Computed values

regular Si-O bond near the interface of SiO2 on Si0.75Ge0.25(001) strained to Si, 0.8 Å into the amorphous SiO2 from interface 1, total charge 0, reaction: among the atoms of Si-O + HCl, a step that breaks Cl-H and forms Si-Cl and O-H
functional: RPBE
remark: one path at one site in one model; a more direct path may be much lower; not checked against measurements
forward barrier: 1.19 eV
reverse barrier: 0.06 eV

Mg in place of one Ru atom in the top plane of the stepped Ru(10-15) surface
functional: rev-vdW-DF2
remark: this method missed its lab check on pure metals
substitution energy (Mg taken from solid Mg, Ru returned to solid Ru): -1.48 eV
segregation energy (from the like site 3.9 Å deep, negative if this site is favored): -1.95 eV